{"formula": "CuFe5O8", "sg": "F-43m", "xc": "r2SCAN+U", "mean force-constant self-term for Cu [N/m]": 90, "mean force-constant self-term for Fe [N/m]": 237, "mean force-constant self-term for O [N/m]": 187}